First-principles data

Q: What does r2SCAN give for CoNiSi4(10-11) surface [R-3m, rhombohedral] (outermost layer a half-occupied layer of Ni, subsurface Si)?
A: The mean in-plane tensile surface stress is 0.9 N/m.

Task: estimate the r2SCAN result for Y2PdAu(001) surface [P21/m, monoclinic] (outermost layer Y, subsurface Au).
Answer: mean in-plane tensile surface stress 1.3 N/m

Q: What does r2SCAN give for Ba2InIrO6(001) surface [C2/m, monoclinic] (outermost layer a half-occupied layer of In, subsurface O)?
A: The mean in-plane tensile surface stress is 0.3 N/m.

Task: estimate the r2SCAN result for a (110)-oriented surface of CaTaO2N (calcium tantalum oxynitride) [Pmc21, orthorhombic] (outermost layer O, subsurface Ta, O and Ca2ON).
Answer: mean in-plane tensile surface stress 0.0 N/m

Task: estimate the r2SCAN result for CaMg2As2(10-12) surface [P-3m1, trigonal] (outermost layer As, subsurface Mg).
Answer: mean in-plane tensile surface stress 0.1 N/m

Task: estimate the r2SCAN result for Cu3Au-type HfIr3(111) surface (outermost layer HfIr3, subsurface HfIr3).
Answer: mean in-plane tensile surface stress 2.5 N/m

Q: What does r2SCAN give for L12 Pd3Sn(110) surface [Pm-3m, cubic] (outermost layer a half-occupied layer of Pd, subsurface PdSn)?
A: The mean in-plane tensile surface stress is 1.1 N/m.

Task: estimate the r2SCAN result for Sc3Rh4Cu(10-11) surface [R-3m, rhombohedral] (outermost layer a half-occupied layer of Cu, subsurface Rh).
Answer: mean in-plane tensile surface stress 1.7 N/m

Task: estimate the r2SCAN result for K8Na3Tl13(10-11) surface [R-3m, rhombohedral] (outermost layer a half-occupied layer of Na, subsurface 2 K).
Answer: mean in-plane tensile surface stress 0.1 N/m

Q: What does r2SCAN+rVV10 give for the (001) surface of Ba3Ge2N2 [P21/m] (ending in BaGe over N)?
A: The mean in-plane tensile surface stress is 0.4 N/m.

Q: What does r2SCAN give for Au2Ga2Sn(10-11) surface [P63/mmc, hexagonal] (outermost layer Ga, subsurface GaSn)?
A: The mean in-plane tensile surface stress is 0.3 N/m.

Q: What does r2SCAN+rVV10 give for α-NaFeO2-type KBiSe2(10-11) surface (outermost layer a half-occupied layer of Bi, subsurface Se)?
A: The mean in-plane tensile surface stress is 0.1 N/m.